How well do first-principles methods describe V6Ni16Si7 (Fm-3m)?

### Lattice constant a
| source | value | notes |
|---|---|---|
| DFT-PBE | 11.04 Å | calculated |
| lab | 11.13 Å | G phase, Mg6Mn23 type |
| lab | 11.153 Å | Th6Mn23 type (G phase) |